Computed values

transition-state theory on optB88-vdW//r2SCAN+rVV10 (no better than guessing on published processes) run on bare W(110) versus amorphous Si3N4 with 4.3 NH2 and 4.3 NH per nm², initial uptake of bis(cyclopentadienyl)dimethylhafnium after the inhibitor 3-hexyne (100 Pa; a full layer wherever it stays), precursor at 10 Pa (remark: r2SCAN+rVV10 missed its lab check on sticking probabilities; first steps on ideal surfaces, not a film's selectivity; one patch of a glass that a learned potential made; the slab has a lower form; this approach missed its lab check on selectivity; uptake on W(110) may be too low) finished: log10 of the ratio of the uptake rate on W(110) to that on Si3N4 at 150 °C = -27.0, log10 of the ratio of the uptake rate on W(110) to that on Si3N4 at 250 °C = -22.1
rev-vdW-DF2//r2SCAN+rVV10 run on (101) face of α-cristobalite (SiO2) bearing 4.9 single silanols (≡Si–OH) per square nanometre, reaction O-InMe2* + NH2 → O-InMe(CH2)* + NH3 (hydrogen abstraction by a radical; following O-H* + InMe3 → O-InMe2* + CH4; the grafted In is bonded to one O and one OH of the surface), A_cell = 1.63 nm² (remark: not checked against measurements) finished: ΔE from infinitely separated reactants to infinitely separated products = -0.25 eV, relative energy of the adsorbed product state before desorption (separated reactants = 0) = -0.45 eV, desorption energy E_des of the gaseous product = 0.20 eV
rev-vdW-DF2//r2SCAN+rVV10 run on rearranged form of fluorinated monoclinic ZrO2(-111), with F, after replacing 4.5 O per nm² by 2 F each, reaction O(surface) + F2(g) → 2 F(surface) + 1/2 O2(g), 1.33 nm² cell (remark: not checked against measurements; a rebuilt layer, which a real surface needn't reach) finished: coverage-averaged reaction energy, 0 → this coverage = -4.11 eV
r2SCAN+rVV10 run on bare InAs(110) surface, reaction P (adatom) + As (top layer) → P (top layer) + As (adatom) (an adatom's exchange into the top layer), in-plane supercell area 1.57 nm² (remark: not checked against measurements) finished: reaction energy = 0.00 eV
BEEF-vdW on rescaled rev-vdW-DF2 geometries run on inward hopping of C atoms at the CoSi2(110) surface with Co/Si termination, C areal density 1.2 nm⁻², from the energetically preferred site in the top 2.15 Å to that 2.15–4.3 Å below the surface (remark: not checked against measurements; a lower route may have been missed) finished: overall energy barrier without zero-point correction = 1.40 eV
LAK on r2SCAN geometries run on amorphous In-Zn oxide (In:Zn = 5:1), Zn atom (neighbours O at 1.90, 2.00, 2.07 and 2.07 Å; nearest metal In at 2.87 Å; 2.81 Å from the defect) at interstitial H (charge 0; as H on metal; nearest metals Zn at 1.9 Å, Zn at 2.8 Å, Zn at 3.0 Å, In at 3.0 Å and In at 3.1 Å) (remark: a learned potential made the glass; this form is never the stable one in HSE06) finished: spin-up minus spin-down s-electron count in the atomic PAW sphere = -0.002 electrons, p-orbital spin population in the atom's PAW sphere = -0.002 electrons, d contribution to the atomic spin moment inside the PAW sphere = 0.000 electrons
DFT-r2SCAN run on amorphous InGaZnO4 (cooled at 3 K/ps), Ga atom (bonded to 4 O; 2.73 Å from the defect) at interstitial H (charge -1; as H on metal; nearest metals Zn at 1.8 Å, In at 2.0 Å, In at 2.4 Å, Ga at 2.7 Å and Ga at 2.7 Å) (remark: such values missed their lab check; a learned potential made the glass; usually not the lowest form at this charge) finished: ⁷¹Ga quadrupolar coupling constant C_Q = 10.2 MHz, EFG asymmetry parameter η = 0.80
harmonic transition-state theory on r2SCAN+rVV10//rev-vdW-DF2 run on the reaction CH2CHCHCH2* + O* → CH2CHCHCH* + OH* on Ru(10-15) (remark: the same calculation in rev-vdW-DF2 missed its lab check on barriers) finished: log10 of the forward rate constant in s⁻¹ at 200 °C, per site at unit coverages = -6.4, log10 of the forward rate constant in s⁻¹ at 300 °C, per site at unit coverages = -3.0, log10 of the forward rate constant in s⁻¹ at 400 °C, per site at unit coverages = -0.7, log10 of the backward rate constant in site⁻¹ s⁻¹ at 300 °C and unit coverages = 1.5
r2SCAN on r2SCAN+rVV10 geometries run on bulk cubic (Fm-3m) HfO2 (remark: not checked against measurements) finished: ΔE vs. bulk monoclinic (P21/c) = 233.2 meV per cation
r2SCAN molecular dynamics run on Ge1 Si1 (F-43m), struck Si lattice atom, primary knock-on atom with 4 bonds to germanium, 0 K simulation cell of 144 atoms, launched roughly 3° off [-1-1-1] and 68° from head-on toward a bonded neighbor, launch line passing 2.1 Å from the germanium atom 4.1 Å ahead (remark: not checked against measurements; from the kinematics of one head-on collision with a free atom) finished: threshold Xe ion energy for any lasting displacement damage = 16.4 eV, threshold electron energy for any lasting knock-on damage = 110 keV
r2SCAN + T-matrix and Boltzmann transport run on wurtzite BeO (P6_3mc), hafnium substituting for beryllium, charge state +2, free-carrier scattering neglected, defect concentration 1 × 10²⁰ cm⁻³, directionally averaged (remark: this method missed its lab check on dopants that give free carriers; the defect's scattering is probably a little low; rough, as an atom is too loosely held to be harmonic) finished: κ_lat at 300 K with the defect modeled as a pure force-constant perturbation = 146 W m⁻¹ K⁻¹
DFT-HSE06 run on dysprosium-doped wurtzite GaN (33.3% of cation sites), zero pressure, one Ga32Dy16N48 SQS (remark: not checked against measurements) finished: ε_11^S (static, ⊥ c) = 11.02, static dielectric tensor component ε_33 at fixed strain = 14.13